Simulation summary

When the (11-20) facet of rhombohedral In2NSb (No. 160) (7.8 Å thick) is calculated with GGA-PBEsol, the surface formation energy is 0.3 J m-2.
We ran GGA-PBEsol on cubic Nb6PbSi (No. 200) and found that its ΘD (elastic) is 365.2 K.
We ran rev-vdW-DF2 on a sheet of WMoTe4 (Pmma) (2 layers) and found that its ionisation energy is 5.0 eV.
When a neutral Ge vacancy (site 2 of 3) in monoclinic SiGe (No. 12) (36 atoms per supercell) is calculated with GGA-PBEsol, the calculated E_gap (HOMO-LUMO) is 0.000 eV.
We ran GGA-PBE on neutral N in an interstitial position in tetragonal Hf7ZrC8 (No. 123) (32 atoms per supercell) and found that its DOS within ~0.4 eV of EF is 0.206 states/eV per atom.
We ran GGA-PBEsol on the (0001) surface of Ni2Ga3 (P-3m1) (9.9 Å film) and found that its electron work function is 4.4 eV.
We ran SCAN on a neutral Cu interstitial in Se (P3121) (27-atom cell, from the pure elements) (remark: doubtful: it includes the strain energy of another functional's geometry) and found that its energy of formation is 1.8 eV.
When the (101) facet of tetragonal TiV4Si3 (No. 140) (6.3 Å thick) is calculated with GGA-PBE, the mean nearest-neighbour distance is 2.468 Å, the geometric slab thickness excluding atomic radii is 5.057 Å and the minimum nearest-neighbour distance is 2.427 Å.
When a substitutional Cd impurity at the Al site (site 1 of 2) in monoclinic Al2TaNbO8 (No. 8) (1/6 substitution) is calculated with GGA-PBEsol, the a is 12.40 Å, the b lattice parameter is 3.797 Å, the c-axis lattice parameter is 6.547 Å, the average nearest-neighbor distance at the 6-coordinate dopant site is 2.157 Å and the relative change in volume per atom is 3.881 %.
When the (111) facet of fcc Au (7.0 Å thick) is calculated with PBE+SOC, the electron work function is 5.1 eV. In experiments on it, the work function is 5.26 eV (fcc, single crystal, (111) face).
When rhombohedral Pb2ZrHfO6 (No. 160) is calculated with MACE-MPA-0 (machine-learned potential), the volume is 15 Å^3/atom.
When the (11-20) facet of trigonal FePtNi (No. 156) (4.0 Å thick) is calculated with r²SCAN, the DOS within ~0.2 eV of EF is 0.852 states/eV per atom, the spin polarisation in the vicinity of the Fermi level is -60.50 % and the maximum atom-resolved spin moment is 3.194 μB.
We ran PET-MAD-S 1.6 (machine-learned potential) on rhombohedral Pd2AuCu3Sn6 (No. 146) and found that its ΘD (elastic) is 203.2 K.
We ran SevenNet-l3i5+D3(BJ) (machine-learned potential) on a substitutional Nb impurity at the W site in trigonal WMoS2Se2 (No. 156) (1/4 substitution) and found that its substitution energy E_sub is -0.5 eV.
When neutral interstitial Si in orthorhombic PtPdSi2 (No. 31) (32 atoms per supercell) is calculated with rev-vdW-DF2, the DOS within ~0.4 eV of EF is 0.313 states/eV per atom.
We ran GGA-PBEsol on PtNiGeSi (P21/m) and found that its volume is 14 Å^3/atom.
When the (010) facet of monoclinic Sc3In2GaN6 (No. 12) (4.8 Å thick) is calculated with r²SCAN, the surface formation energy is 2.4 J m-2.
We ran HSE on trigonal SnSi2CGe2 (No. 156) and found that its calculated minimum direct energy gap is 0.157 eV.
When the (100) facet of orthorhombic BaCaZr2O6 (No. 44) (11.8 Å thick) is calculated with GGA-PBE (remark: doubtful: the cells may differ in a second way, such as a distortion that only some of them made, so their differences needn't come from the stated change), the ionisation energy is 5.4 eV.
When the (10-10) facet of rhombohedral CoAl (No. 166) (4.6 Å thick) is calculated with GGA-PBEsol, the DOS within ~0.2 eV of EF is 0.752 states/eV per atom, the spin polarisation in the vicinity of the Fermi level is -21.08 % and the maximum atom-resolved spin moment is 1.336 μB.
When Al (Fm-3m) is calculated with GGA-PBE, the B0 is 78 GPa. When it is measured, the bulk modulus is 75 GPa (pure, soft).
We ran GGA-PBE on the (110) surface of Li2AgAl (F-43m) (4.4 Å film) and found that its electron work function is 3.3 eV.
We ran GGA-PBEsol on the (100) facet of orthorhombic GeSiO4 (No. 65) (12.1 Å thick) and found that its surface formation energy is 1.3 J m-2.
We ran GGA-PBE on the (11-20) facet of rhombohedral Cd2Zn3S4Se (No. 160) (8.0 Å thick) and found that its conduction band minimum below the vacuum level is 4.1 eV.